Simulation summary

At the r²SCAN+rVV10 with HSE06 band edges level, AlSb(110) contacted by ScB12(110) (remark: this method failed a lab check: a barrier's change between two metals on one substrate) shows an n-type Schottky barrier of 0.58 eV and a p-type Schottky barrier of 0.97 eV. According to r²SCAN with hybrid band edges, the a-Nb0.7Hf0.3O2.01N0.22/GaN interface (remark: a learned potential made the glass; this method failed a lab check: barrier for electrons) has a conduction band offset (insulator relative to the semiconductor) of 0.819 eV. At the r²SCAN+rVV10 with HSE06 band edges level, AlAs(110) contacted by monoclinic MoO2(10-1) (remark: this method failed a lab check: a barrier's change between two metals on one substrate) shows an n-type Schottky barrier of 1.29 eV and a p-type Schottky barrier of 0.69 eV. At the r²SCAN with HSE06 band edges level, CoAl on InAlAs2(001) (remark: this method failed a lab check: a barrier's change between two contacts on one III–V crystal; this method failed a lab check: a barrier's change between two nitrides or other such compounds on Si or Ge) shows an n-type Schottky barrier of 0.50 eV and a p-type Schottky barrier of 0.86 eV. According to r²SCAN with HSE06 band edges, Lu5Si3 on Si(111), with Au segregated at the interface (remark: this method failed its lab check) has an n-type Schottky barrier of 0.17 eV and a p-type Schottky barrier of 0.95 eV. At the r²SCAN with HSE06 band edges level, Ti2AlN on CdS(10-10) (remark: this method failed a lab check: a barrier's change between two contacts on one III–V crystal; this method failed a lab check: a barrier's change between two nitrides or other such compounds on Si or Ge) shows an n-type Schottky barrier of 0.10 eV and a p-type Schottky barrier of 2.06 eV. At the r²SCAN with HSE06 band edges level, SrSi on Si(110), with segregated Te (remark: this method failed its lab check) shows an n-type Schottky barrier of 0.52 eV and a p-type Schottky barrier of 0.60 eV. According to r²SCAN with HSE06 band edges, YB12 on 6H-SiC(000-1) (remark: this method failed its lab check) has an n-type Schottky barrier of 1.38 eV and a p-type Schottky barrier of 1.53 eV.